Computed values

Formula, Symmetry, System, Functional, Average volume per atom [Å3/atom]
Hf₂TiVN₄, P2/m, -0.8% biaxial strain in the (001) plane, PBE, 10.5